Calculated properties

zircon (ZrSiO4), Ce on the Si site, with the pure elements as reservoirs by r2SCAN with HSE06 band edges (remark: not converged with the cell's size; not checked against measurements) → formation energy with Fermi level in mid gap 2.50 eV, most stable charge with Fermi level in mid gap 0.00 e